| Crystal | Symmetry | Theory | V/N [Å3/atom] |
|---|---|---|---|
| Ag2 Cd1 Ge1 Se1 Te3 | Cm | r2SCAN+rVV10 | 30.1 |
| Pb4SeS3 | Cmmm | r2SCAN+rVV10 | 26.9 |
| Cu1 Ge4 O12 Yb2 | P-1 | DFT (r2SCAN) | 12.9 |
| Co5 Zn3 | Cmmm | DFT (r2SCAN) | 11.8 |
| Ba3Zn2In3 | C2/m | DFT (r2SCAN) | 33.4 |
| Ga2 Pd1 Pt3 Y2 | P3m1 | DFT (r2SCAN) | 18.6 |
| Br2 La1 O2 Pm1 | P4mm | r2SCAN+rVV10 | 20.6 |
| Na1 Te6 Tl3 U2 | C2/m | r2SCAN+rVV10 | 34.8 |
| Cu9 Se8 | P1 | DFT (r2SCAN) | 19.5 |
| Cu1 H6 Ir1 Li2 | P-3m1 | DFT (r2SCAN) | 9.7 |
| NaAg7Cl12 | Im-3 | DFT (r2SCAN) | 23.5 |
| Al1 Pd5 Zn2 | Pbam | DFT (r2SCAN) | 14.2 |